Calculated properties

r2SCAN gives Al2IrCo (P4/mmm) a real part of the relative permittivity at 633 nm of 3.5 and an ε″(633 nm) of 19.
r2SCAN predicts that GaNiDy (Pnma) has a real part of the relative permittivity at 633 nm of -1.9 and an ε″(633 nm) of 19.
r2SCAN+rVV10 predicts that Y3Bi2Se (Immm) has a real part of the relative permittivity at 633 nm of 10 and an ε″(633 nm) of 8.1.
r2SCAN gives CoMnB2 (Amm2) a real part of the relative permittivity at 633 nm of 2.2 and an ε″(633 nm) of 21.
r2SCAN gives SnRh2Ba2 (C2/c) a real part of the relative permittivity at 633 nm of -0.03 and an ε″(633 nm) of 19.
r2SCAN gives PdIrRhTa (Pmmm) a real part of the relative permittivity at 633 nm of 23 and an ε″(633 nm) of 34.
r2SCAN predicts that In6Pt4Ca (P-6m2) has a real part of the relative permittivity at 633 nm of -13 and an ε″(633 nm) of 15.
r2SCAN gives PdNb4Ta4 (I4/mmm) a real part of the relative permittivity at 633 nm of -9.1 and an ε″(633 nm) of 24.
r2SCAN predicts that Pt2Ca2Ge (Fdd2) has a real part of the relative permittivity at 633 nm of -2.0 and an ε″(633 nm) of 13.
r2SCAN predicts that Ta3C2 (R-3m) has a real part of the relative permittivity at 633 nm of 0.95 and an ε″(633 nm) of 24.
r2SCAN gives Ca3Cu2Zn (P4/mmm) a real part of the relative permittivity at 633 nm of -6.3 and an ε″(633 nm) of 7.3.
r2SCAN gives AuPd4Sr2As3 (P-4m2) a real part of the relative permittivity at 633 nm of -3.1 and an ε″(633 nm) of 13.
r2SCAN predicts that PdLaAs2 (Cmcm) has a real part of the relative permittivity at 633 nm of 3.5 and an ε″(633 nm) of 16.
r2SCAN gives Ga8Cu3Ba3 (Immm) a real part of the relative permittivity at 633 nm of -0.35 and an ε″(633 nm) of 25.
r2SCAN gives AlZn6Ca (P4/mmm) a real part of the relative permittivity at 633 nm of -17 and an ε″(633 nm) of 17.
r2SCAN gives Zr2AuZn2 (C2/m) a real part of the relative permittivity at 633 nm of -4.8 and an ε″(633 nm) of 19.
r2SCAN gives Ir2SrBa (Amm2) a real part of the relative permittivity at 633 nm of 8.5 and an ε″(633 nm) of 13.
r2SCAN predicts that Cu4LaGeP2 (P4/nmm) has a real part of the relative permittivity at 633 nm of 5.7 and an ε″(633 nm) of 18.
r2SCAN gives Au2PdMn (P4/mmm) a real part of the relative permittivity at 633 nm of -7.3 and an ε″(633 nm) of 21.
r2SCAN gives Ir12La2P7 (P-6) a real part of the relative permittivity at 633 nm of 11 and an ε″(633 nm) of 19.
r2SCAN gives Al3Mn (P4_2/mnm) a real part of the relative permittivity at 633 nm of 15 and an ε″(633 nm) of 20.
r2SCAN+rVV10 gives Ca2Y3Te6 (C2/m) a real part of the relative permittivity at 633 nm of 7.4 and an ε″(633 nm) of 0.35.
r2SCAN gives NaCaNi (P-3m1) a real part of the relative permittivity at 633 nm of -3.9 and an ε″(633 nm) of 5.9.
r2SCAN+rVV10 predicts that Bi4Sc2Ca3 (C2/m) has a real part of the relative permittivity at 633 nm of 8.3 and an ε″(633 nm) of 15.
r2SCAN predicts that VNbTa2 (P4/mmm) has a real part of the relative permittivity at 633 nm of -2.1 and an ε″(633 nm) of 17.
r2SCAN gives SnPd9Ta2 (P4/mmm) a real part of the relative permittivity at 633 nm of 8.0 and an ε″(633 nm) of 38.
r2SCAN predicts that Pd2Rh4Sc2B (I4/mmm) has a real part of the relative permittivity at 633 nm of 11 and an ε″(633 nm) of 27.
r2SCAN predicts that NiFeP (P4/nmm) has a real part of the relative permittivity at 633 nm of -1.4 and an ε″(633 nm) of 24.
r2SCAN predicts that ZnIr4Y2Si3 (P-4m2) has a real part of the relative permittivity at 633 nm of 4.1 and an ε″(633 nm) of 21.
r2SCAN+rVV10 gives PdLi2Cl5 (Cmcm) a real part of the relative permittivity at 633 nm of 5.1 and an ε″(633 nm) of 2.0.
r2SCAN predicts that Ga3Cu2Y3 (Cmcm) has a real part of the relative permittivity at 633 nm of -3.5 and an ε″(633 nm) of 13.
r2SCAN predicts that VNbB4 (Immm) has a real part of the relative permittivity at 633 nm of -14 and an ε″(633 nm) of 18.